First-principles data

Within r2SCAN, ZrNbMoN5 [Pnma] is found to have a total magnetic moment per atom of 0.0 Bohr magnetons per atom.

Within r2SCAN+rVV10, MnTe [F-43m] is found to have a total magnetic moment per atom of 0.0 Bohr magnetons per atom.

Na6Li2Co5MnW6O28 [Cm] was studied in HSE06 (remark: the magnetic order is undecided), where its total magnetic moment per atom equals 0.0 Bohr magnetons per atom.

ZnIn2SnSb4 [P4/mmm] was studied in r2SCAN+rVV10, where its total magnetic moment per atom equals 0.0 Bohr magnetons per atom.

Within r2SCAN, V2MnC [P63/mmc] is found to have a total magnetic moment per atom of 0.0 Bohr magnetons per atom.

Ni2Pt3 [I4/mmm] was studied in r2SCAN, where its total magnetic moment per atom equals 0.6 Bohr magnetons per atom.

Hf3C2N [P-3m1] was studied in r2SCAN, where its total magnetic moment per atom equals 0.0 Bohr magnetons per atom.

Within r2SCAN, MgFeGa [Pbcm] is found to have a total magnetic moment per atom of 0.0 Bohr magnetons per atom.

Within r2SCAN, FeAl2B2 [P4/mbm] (remark: the magnetic order is undecided) is found to have a total magnetic moment per atom of 0.0 Bohr magnetons per atom.

tialite (Al2TiO5) was studied in HSE06, where its total magnetic moment per atom equals 0.0 Bohr magnetons per atom.

Within r2SCAN+rVV10, IrZn2Sb [Cmc2_1] is found to have a total magnetic moment per atom of 0.0 Bohr magnetons per atom.

Within r2SCAN, Ca2CuIn [P2_1/m] is found to have a total magnetic moment per atom of 0.0 Bohr magnetons per atom.

Within r2SCAN, Zn3InAlN4 [Pnma] is found to have a total magnetic moment per atom of 0.0 Bohr magnetons per atom.

Sr3Tc2O7 [I4/mmm] was studied in HSE06, where its total magnetic moment per atom equals 0.0 Bohr magnetons per atom.

Within r2SCAN, Ba4Sb2O9 [C2/c] is found to have a total magnetic moment per atom of 0.0 Bohr magnetons per atom.

Ag2TaSbO6 [P2_1/c] was studied in r2SCAN+rVV10, where its total magnetic moment per atom equals 0.0 Bohr magnetons per atom.